Calculated properties

VRuCoGa (space group P4mm) by PET-OMat-S (machine-learned potential) => bulk modulus 195 GPa
Sr2PdGa3 (space group P-6m2) by PET-MAD-S 1.6 (machine-learned potential) => bulk modulus 52 GPa
SrPbTe2 (space group P4/mmm) by PBEsol => bulk modulus 40 GPa
MoIr3Al2 (space group P4/mmm) by r2SCAN => bulk modulus 280 GPa
Zr6B3N2 (space group C2/m) by MACE-MPA-0 (machine-learned potential) => bulk modulus 158 GPa
VMoCr2C2 (space group Pm) by PBEsol => bulk modulus 289 GPa
Co2Pt2Ni3 (space group Cmmm) by MACE-MPA-0 (machine-learned potential) => bulk modulus 216 GPa
PtNi3Al4 (space group Im-3m) by r2SCAN => bulk modulus 183 GPa
Ta3WSe6 (space group R3) by PET-OMAD-S (machine-learned potential) => bulk modulus 126 GPa
Al4CN2Se (space group I-42m) by r2SCAN => bulk modulus 151 GPa
Cd5CrNi2O8 (space group P4/mmm) by PBEsol => bulk modulus 146 GPa
Ir3GaC (space group Pm-3m) by HSE06 => bulk modulus 291 GPa
V2RuNi3 (space group P4/mmm) by r2SCAN => bulk modulus 242 GPa
Mn3Al5 (space group P4/mmm) by PBEsol => bulk modulus 152 GPa
C6H2I4 (space group P21/c) by rVV10 => bulk modulus 14 GPa
Mg4S2SeTe (space group P-4m2) by LDA => bulk modulus 50 GPa
TiGeO4 (space group Cmmm), in the SnGeO4 lattice by r2SCAN => bulk modulus 166 GPa
ZnTaNi2 (space group P4/mmm) by HSE06 => bulk modulus 180 GPa
Sc3Ir2Zn (space group P4/mmm), in the Sc3Co2Zn lattice by PET-OMat-S (machine-learned potential) => bulk modulus 158 GPa
n-decane (C10H22) by rVV10 => bulk modulus 12 GPa
V3MnGa2C2 (space group P-3m1), P-3m1 ordering, 17% unlike pairs by PET-OMat-S (machine-learned potential) => bulk modulus 159 GPa
Al4SnSb2Se (space group I-42m), on the lattice of Ga4SnSb2Se by PBEsol => bulk modulus 55 GPa
Sn3Ge3Si2 (space group R3m) by PET-OMat-S (machine-learned potential) => bulk modulus 50 GPa
BaSrCuAsO (space group Cm) by SevenNet-0+D3(BJ) (machine-learned potential) => bulk modulus 46 GPa